Calculations on Ti2Ge [I4/mmm, #139] with r²SCAN yield a maximum on-site magnetic moment of 0.59 μB, a magnetization of 0.00 T, an abs((N_↑ − N_↓)/(N_↑ + N_↓)) at EF of 0.00 % and an energy change from FM to the most stable non-FM ordering of -10.2 meV per magnetic atom.
With r²SCAN, we obtain for Ag2CuAsS4 [C2] a lattice thermal conductivity along the most conductive direction at 300 K (BTE, r2SCAN) of 0.36 W/m-K.
With vdW-DF-cx, we obtain for La2GeTe7 [Cmm2, #35] an E_form of -0.88 eV/atom.
Calculations on ordered GaSe0.5S0.5 [P63mc, #186] with HSE yield an n-type Fermi surface complexity factor Nv*K* from HSE06 of 5.1, a me* (HSE06, lightest direction) of 0.44 m_e, a HSE06 conduction-band effective mass in the heavy-mass direction of 0.58 m_e, a minimum vertical separation between the two lowest conduction bands near the CBM (HSE06) of 0.28 eV, an assured HSE06 conduction-band complexity factor of 5 and an assured m*_DOS,e (HSE06) of 1.41 m_e.
With r2SCAN+rVV10, we obtain for MgS [F-43m] an E_form of -1.64 eV/atom. In the lab, MgS (Fm-3m) shows a formation enthalpy of -82.2 kcal/mol (marked doubtful in source).
Calculations on BaNi7Al4Ti2O18 [P-1, #2] with r2SCAN+U yield a D_calc of 5.33 g/cm^3 and a signed distance to the hull of all other phases (positive above) of 54 meV/atom.
With r²SCAN, we obtain for CdInPS [Pmn21, #31] a r2SCAN phonon thermal conductivity in the a direction at 300 K from Boltzmann transport theory of 17.49 W/m-K, a b-axis κl at T = 300 K obtained by solving the BTE with the r²SCAN functional of 12.86 W/m-K, a c-axis phonon thermal conductivity κph at T = 300 K (Boltzmann transport equation, r²SCAN meta-GGA) of 14.65 W/m-K, a Λ at κ_cum/κL = 0.5 (r2SCAN phonon BTE, 300 K) of 221.0 nm, a r2SCAN-BTE orientationally averaged lattice thermal conductivity at 300 K in the isotopically pure limit of 15.40 W/m-K and a relative weight of four-phonon processes in the scattering of heat-conducting phonons at 300 K (r2SCAN Boltzmann transport) of 23.7 %.
Calculations on SnIF [P4/nmm, #129] (gap: HSE06, wavelength: 248, period: 100, width: 30, height: 150) with Meep, on r2SCAN with the gap of HSE06 yield a wire-grid polarizer extinction ratio at 248 nm of 44.2 dB and an optical transmission through the wire-grid polarizer (WGP) at 248 nm of 38 %.
With r²SCAN, we obtain for the (100) surface of RuSeS [P213, #198] an E_vac − E_VBM of 5.17 eV.
With r2SCANh, we obtain for BaSrZr2S6 [Pmc21, #26] a total magnetic moment per atom of 0.00 Bohr magnetons per atom.
With r²SCAN, we obtain for Sr2Sb2O7 weberite a modulus of elasticity in shear of 89 GPa and a Young's modulus E of 222 GPa.
Calculations on RbCuTeS3 [P213, #198] with r2SCAN+rVV10 yield a bulk modulus B0 of 15 GPa.
With HSE, we obtain for Cd3Te2S [P3m1, #156] a calculated energy band gap of 0.99 eV.
Calculations on Be2SiO4 [Pmn21] with r²SCAN yield a D_calc of 2.99 g/cm^3, a signed distance to the hull of all other phases (positive above) of 77 meV/atom and a cohesive energy of 6.31 eV/atom. As measured, Be2SiO4 (phenakite, R-3) has a density of 2.98 g/cm³ (measured specific gravity).
Calculations on NiPd3O6 [R3, #146] with r2SCAN+U yield a calculated minimum direct band gap of 0.49 eV.
Calculations on KN3H [P1] with HSE yield an electronic contribution to the dielectric constant of 2.11, a lowest zone-centre optical mode frequency of 20 cm-1 and a maximum phonon frequency ω_max at Γ (with NAC) of 3582 cm-1.
With r²SCAN, we obtain for Cs3CuSiTe4 [P21/c, #14] a V/N of 42.8 Å³/atom.
Calculations on Sr2ReC2 [Pnma, #62] with GGA-PBEsol yield a modulus of elasticity in shear of 31 GPa and a Young's modulus E of 78 GPa.
With r²SCAN, we obtain for the (01-11) surface of ThMg2Bi2 [P-3m1, #164] a work function Φ of 3.52 eV.
With r²SCAN, we obtain for Al4Si3O12 [I-42d, #122] a total magnetic moment per atom of 0.00 Bohr magnetons per atom.
Calculations on KCu2VO4 [Pmn21, #31] with HSE yield an E_form of -1.63 eV/atom.
With r2SCAN+rVV10 with the gap of HSE06, with independent particles, we obtain for half-Heusler ScPtSb (gap: HSE06, wavelength: 230, period: 100, width: 30, height: 150) a film RI at 230 nm of 2.43 and an extinction coefficient k of the film at 230 nm of 1.75.
With r²SCAN, we obtain for BePdSe2 [P-4m2] a total magnetic moment per atom of 0.00 Bohr magnetons per atom.
Calculations on Pb2P2Se6 [R-3, #148] (temperature: 600, bands: hse06, carriers: holes, doping: 19) with phonons at Γ and the response to a field (r2SCAN) yield a low-frequency dielectric constant used as input to AMSET of 18.3 and an effective polar-optical-phonon (POP) energy of 14 meV.